First-principles data

When bismuth interstitial in amorphous SiO2 (charge -1, mean over cells' lowest sites) is calculated with DFT-r2SCAN (remark: this method missed its lab check; a learned potential made the glass), the distance from Bi to its nearest atom is 2.47 Å.

When substitutional Bi on the Si site at the 90° Shockley partial dislocation in Si (Fd-3m) (Burgers vector 1/6⟨112⟩, line along ⟨110⟩, glide plane (111), core structure: glide set, with the double-period reconstruction, one defect per 15.4 Å of line) is calculated with DFT-r2SCAN, the distance from Bi to its nearest atom (in the bulk, charge +1) is 2.62 Å and the Löwdin charge of Bi (in the bulk, charge +1) is 0.31 e.

We ran DFT-r2SCAN on an interstitial Bi in organosilicate glass (SiCOH) with CH2 making up a quarter of the inter-silicon bridges (charge 0, mean over cells' lowest sites) (remark: this method missed its lab check; the glass is a bond-switching model) and found that its distance from Bi to its nearest atom is 2.88 Å.

We ran DFT-r2SCAN on bismuth interstitial in amorphous Si3N4 (charge +3, mean over cells' lowest sites) (remark: this method missed its lab check; a learned potential made the glass; the guest binds to a flaw of the glass in some cells) and found that its distance from Bi to its nearest atom is 2.20 Å.

When an extra Bi atom in amorphous Al2O3 (charge +2, mean over cells' lowest sites) is calculated with DFT-r2SCAN (remark: this method missed its lab check; a learned potential made the glass), the distance from Bi to its nearest atom is 2.21 Å.

When Bi solute substituting for W at the screw dislocation with Burgers vector 1/2⟨111⟩ in W (Im-3m) (Burgers vector 1/2⟨111⟩, line along ⟨111⟩, one defect per 8.2 Å of line) is calculated with DFT-PBEsol, the distance from Bi to its nearest atom (at the core) is 2.75 Å, the Löwdin charge of Bi (at the core) is 0.03 e, the distance of its best site from the core's centre is 1.5 Å and the excess Voronoi volume of its best site in the clean core is 3.4 %.